DFT results

- monoclinic ZrO2 [P21/c], La on Zr's site next to interstitial H, charge +1, spin 1/2, about C1 symmetry, nucleus: Zr with 7 O at 2.03 to 2.45 Å, 2.06 Å from the atom with the most spin: HSE06 (remark: a lower, rearranged state exists; the isotropic part lacks core polarization) anisotropic component (A∥ − A_iso)/2 of the ⁹¹Zr hyperfine tensor 0.86 MHz
- ordered Hf0.5Zr0.5O2 [Pc], La replacing Zr adjacent to Al replacing Zr (LaZr–AlZr), polar orthorhombic phase, Hf and Zr in alternate (001) planes, charge -1, spin 1/2, about C1 symmetry, nucleus: Zr with 7 O at 2.06 to 2.22 Å, 2.15 Å from the atom with the most spin: DD-PBE0 on HSE06 geometries (remark: this charge is never the stable one; the isotropic part lacks core polarization) anisotropic component (A∥ − A_iso)/2 of the ⁹¹Zr hyperfine tensor 0.19 MHz